Calculations on a surface O atom (bonded to Si, and to Si of the adsorbate; level with the adsorbate-free surface's top heavy atom) beside the adsorbed product of the step O-H* + SiMe2(NMe2)2 → O-SiMe2(NMe2)* + HNMe2 on hydroxylated α-cristobalite SiO$_2$(101) (single silanols, 4.9 OH/nm²) (coverage 0.61 per nm²) with HSE06 ΔSCF on r2SCAN+rVV10 geometries (remark: its lab check passed, but had no case like this; the product may have lower forms) yield an O 1s core-level binding energy (CLBE, from the surface's pre-adsorption vacuum level, aligned to one measured peak) of 537.64 eV and an O 1s CLS relative to the substrate component of -0.32 eV.